Computed values

1. monoclinic HfO2 (space group P21/c), Mg on Hf's site next to interstitial H, in its lowest form at each charge: HSE06 (remark: the pair may not be bound; not checked against measurements) transition level above valence band (-1/-3) 4.72 eV, pressure coefficient of the transition level's height above the valence band (-1/-3) 16 meV/GPa, pressure coefficient of the transition level's depth below the conduction band (-1/-3) -16 meV/GPa
2. tetragonal GeO₂, point defect Co_Ge, lowest formation energy configuration for each q: HSE06 (remark: not checked against measurements) transition level above valence band (-1/-2) 3.14 eV, pressure coefficient of the transition level's height above the valence band (-1/-2) 49 meV/GPa, pressure coefficient of the transition level's depth below the conduction band (-1/-2) 4 meV/GPa
3. β-Si₃N₄, point defect As_N, at the 6h position with 3 Si nearest neighbours, average bond length 1.74 Å: G0W0 from r2SCAN + r2SCAN relaxation energies (remark: the host's gap may be too narrow; not converged with the cell's size; not checked against measurements) transition level above valence band (+2/0) 1.14 eV, transition level above valence band (0/-2) 5.41 eV
4. S-substitutional P in freestanding ML 1T-HfS₂: rev-vdW-DF2 (remark: such values missed their lab check) transition level above valence band (+2/+1) -0.40 eV, transition level below conduction band (+2/+1) 1.63 eV, transition level relative to the vacuum level (+2/+1) -6.92 eV, transition level above valence band (+1/-1) 0.21 eV, transition level below conduction band (+1/-1) 1.01 eV, transition level relative to the vacuum level (+1/-1) -6.31 eV